At the RPBE level, O at a vacancy of Cu near Cu on Al's site in trigonal Al3Cu2 in P-3m1, #164 (replacing a single Al atom at Wyckoff position 2d) (remark: not checked against measurements) shows a formation energy relative to that of interstitial O next to a vacancy of Al, vacancy on the 2d Al site of -1.25 eV.